[PBE0-D3(BJ)//ωB97X-D3(BJ)] gas-phase dissociative ionization e⁻ + SiCpH3 → SiCpH2⁺ + H + 2 e⁻ (remark: not checked against measurements): thermodynamic energy threshold E_thr at 0 K = 9.78 eV
[r²SCAN-D4//ωB97X-D3(BJ)] gas-phase dissociative ionization e⁻ + As(OEt)3 → As(OEt)2⁺ + OEt + 2 e⁻ (remark: not checked against measurements; a structure keeps a stray imaginary mode): thermodynamic energy threshold E_thr at 0 K = 9.80 eV